## β-Ga2O3 (C2/m), Li on Ga's site next to Li on Ga's site, charge -1, spin 1/2, on the Ga site with 4 O at a mean 1.84 Å and the Ga site with 4 O at a mean 1.84 Å, about C2 symmetry, nucleus: Li with 4 O at 1.87 to 2.10 Å, part of the defect, 1.91 Å from the atom with the most spin, mean of 2 alike
HSE results
isotropic hyperfine constant a(⁷Li): -2.25 MHz
dipolar HFCC A_dip of ⁷Li (A∥ = A_iso + 2A_dip): 1.98 MHz
atomic spin population (Voronoi partitioning): -0.002 electrons
site-projected net spin of p character (PAW sphere): -0.001 electrons